Mg₄ZnGa₃ (P4/mmm) by r²SCAN → wavelength of the reflectance dip 510 nm, reflectivity at the dip wavelength 48 %